{"formula": "orthorhombic CdGaON", "sg": "Pca21", "xc": "HSE06", "volume per atom [Å^3/atom]": 13.4}